First-principles data

According to Boltzmann equation in r2SCAN+U, Mg4MnO5 (I4/m, no. 87) (remark: without scattering by spins) has a r2SCAN+U Boltzmann-transport phonon thermal conductivity anisotropy factor (highest/lowest direction) at T = 300 K of 1.04, a lattice thermal conductivity along the least conductive direction at 300 K (BTE, r2SCAN+U) of 18.78 W/mK, a κ_l,avg (300 K, phonon BTE, r2SCAN+U) of 19.25 W/mK and an average κ_lat (r2SCAN+U, 300 K, grain size 20 nm) of 6.5 W/mK.
At the Boltzmann equation in r2SCAN+U level, Ba3Cu2O10PtY2 (C2/m, no. 12) (remark: without scattering by spins) shows a r2SCAN+U Boltzmann-transport phonon thermal conductivity anisotropy factor (highest/lowest direction) at T = 300 K of 1.50, a lattice thermal conductivity along the least conductive direction at 300 K (BTE, r2SCAN+U) of 2.78 W/mK and a κ_l,avg at T = 300 K from r²SCAN+U of 3.60 W/mK.